Simulation summary

Crystal, Space group, Case, Method, Ionization potential (IP) [eV]
SbS, #14, (010) surface plane, r2SCAN+rVV10, 5.5
Al2SnO4, Ama2, (100) surface, r2SCAN meta-GGA, 6.7
Mg2ZnSeS2, Cmc21, (110) surface, r2SCAN meta-GGA, 6.7
LaInS3, Pnma, (001) surface, r2SCAN meta-GGA, 6.5
BaZnO2, #152, (01-12) surface plane, r2SCAN meta-GGA, 4.5
AgCd2AlTe4, I-42m, (102) surface, r2SCAN+rVV10, 5.5
Rb2PtC2, P-3m1, (10-10) surface, r2SCAN meta-GGA, 1.6
YAlO3, P63cm, (11-20) surface, r2SCAN meta-GGA, 5.8
K2Ti2O5, #12, (001) surface plane, r2SCAN meta-GGA, 5.3
CsYF4, #63, (010) surface plane, r2SCAN meta-GGA, 6.9
CsLaMgTe3, #63, (010) surface plane, r2SCAN+rVV10, 3.7
FeTaO4, #109, (100) surface plane, r2SCAN meta-GGA, 7.2
orthorhombic LaFeO3, -, (100) surface plane, r2SCAN+U, 5.7
AuPO4, C2/c, (11-1) surface, r2SCAN meta-GGA, 7.9
Rb2Pb2Te3, #15, (20-1) surface plane, r2SCAN+rVV10, 3.9
BeIn2SiN4, I-42m, (110) surface, r2SCAN meta-GGA, 5.1